DFT results

Q: What does MS2 give for a sheet of Ga2TeSe in P-3m1 (3 layers) (remark: doubtful)?
A: The ionization energy is 5.4 eV.

Task: estimate the DFT-PBEsol result for the (001) surface of MnP-type PdSi in Pnma (12.2 Å film).
Answer: surface energy 1.8 J/m²

Task: estimate the MACE-MPA-0 (machine-learned potential) result for a neutral Ti vacancy in Ti2HfCN2 in P-3m1 (24-atom cell, from the pure elements).
Answer: E_f 4.9 eV

Q: What does DFT (LDA) give for FeCoNi in C2/m?
A: The minimum interatomic distance is 2.406 Å.

Q: What does DFT-PBE give for a (1 1 0) slab of Mn2CoFe in F-43m, cubic (4.0 Å film)?
A: The maximum spin magnetic moment on a single atom is 3.670 Bohr magnetons.

Q: What does DFT-PBEsol give for a neutral H interstitial defect in Ge5C in P3m1, trigonal (24-atom cell, C-rich)?
A: The E_f is -0.5 eV.

Task: estimate the MACE-MPA-0 (machine-learned potential) result for a neutral Hf antisite on the Zr site (site 3 of 3) in Zr3HfCN3 in R3m, rhombohedral (32-atom cell, from the pure elements).
Answer: E_f -0.2 eV

Task: estimate the WC result for a (1 1 1) slab of L12 Co3Ta (4.1 Å film).
Answer: electron work function 4.6 eV

Q: What does DFT-r2SCAN give for a neutral Mo vacancy (8-fold site) in Mo2WNb in Cmm2, orthorhombic (36-atom cell)?
A: The density of states within about 0.4 eV of the Fermi energy is 0.596 states/eV per atom.

Q: What does DFT-r2SCAN give for a substitutional Ag impurity at the Ni site in monoclinic TiNi (under -1.5% of biaxial strain in the (010) plane, 25% Ag)?
A: The density of states within about 0.4 eV of the Fermi energy is 0.961 states/eV per atom.

Task: estimate the DFT-r2SCAN result for a (11-20) slab of ordered SnS0.5Se0.5 in R-3m, rhombohedral (6.2 Å film).
Answer: electron work function 4.1 eV

Q: What does DFT-PBE give for TiZrPbSrO6 in Pmm2, orthorhombic?
A: The average distance from Sr to its 4 nearest neighbors is 2.622 Å.

Q: What does AM05 give for ZrHfSiN4 in I212121, orthorhombic (remark: doubtful: it includes the strain energy of another functional's geometry)?
A: The formation energy per atom is -1.4 eV atom⁻¹.

Q: What does rev-vdW-DF2 give for a neutral W vacancy (next to 3 S and 3 Te) in ordered WS0.5Se0.5Te in P3m1, trigonal (24-atom cell, from the pure elements)?
A: The E_f is 3.0 eV.

Q: What does DFT (LDA) give for a neutral Ge antisite on the Si site (site 1 of 2) in ordered Ge0.25Si0.75O2 in C2, monoclinic (24-atom cell)?
A: The mean outward relaxation of the nearest neighbours around the defect is 0.118 Å and the maximum host-atom displacement Δr_max is 0.143 Å.

Task: estimate the DFT (LDA) result for a (11-20) slab of GaAgSeTe in P3m1, trigonal (7.7 Å film) (remark: doubtful: it includes the strain energy of another functional's geometry).
Answer: surface energy 0.0 J/m²

Q: What does PW91 give for a (0 1 0) slab of M'-TaYO4 in P2/c, monoclinic (16.3 Å film)?
A: The conduction band minimum below the vacuum level is 3.6 eV.

Q: What does HSE06@PBE give for ZrSiC2 in R3m, rhombohedral?
A: The calculated widest band gap in the vicinity of the Fermi level is 1.921 eV and the calculated HOMO-LUMO energy gap ΔE_HL is 1.921 eV.

Q: What does DFT-PBEsol give for a substitutional vanadium impurity at the Nb site in Nb2TaN3 in P-6m2, hexagonal (under +1.5% of biaxial strain in the (0001) plane, 1 in 8)?
A: The a is 2.975 Å, the c-axis length is 8.477 Å, the average bond length at the dopant site (6 nearest neighbors) is 2.197 Å and the change in average atomic volume is -0.771 %.

Task: estimate the LAK result for a substitutional Bi impurity at the Te site in ordered HgS0.8Te0.2 in I-4m2, tetragonal (1 in 5) (remark: doubtful: the moment doesn't fit the electron count, so bands are partly filled on this k-mesh).
Answer: total spin moment m_s of the cell 1.25 Bohr magnetons and maximum spin magnetic moment on a single atom 0.427 Bohr magnetons

Task: estimate the DFT-PBEsol result for ordered LiTa0.5Nb0.5O3 in R3, rhombohedral.
Answer: a 5.127 Å and c-axis length 13.77 Å

Experiment gives Fe (Im-3m) a mean surface energy of 1.95 J/m² (in ultra high vacuum or helium).
Task: estimate the DFT-PBEsol result for a (0 0 1) slab of α-Fe (9.8 Å film).
Answer: surface energy 3.0 J/m²

Task: estimate the DFT-PBE result for a substitutional Si impurity at the Ga site (site 4 of 7) in ordered Ga0.875Al0.125P0.375As0.625 in Pm, monoclinic (14.3% Si).
Answer: calculated HOMO-LUMO energy gap ΔE_HL 0.000 eV

Q: What does LDA+U give for a (1 0 0) slab of ZnCd2Te3 in I-4m2, tetragonal (9.0 Å film)?
A: The ionization energy is 5.4 eV.